Calculated properties

PBEsol gives the band of the O-H stretch of weakly hydrogen-bonded OH bonded to Si (the lower in wavenumber of 2 such; one mode per cell) at the reacting site before the step O-H* + Ru(EtCp)(dmpd) → O-Ru(EtCp)* + Hdmpd (dmpd = 2,4-dimethylpentadienyl) on (101) surface of α-cristobalite SiO2 with 4.9 Q³ silanols/nm² (in-plane cell area of 1.6 nm²) (remark: not checked against measurements; rough, from few k-points) an infrared band strength per cell, summed over the two in-plane axes of 540 km/mol.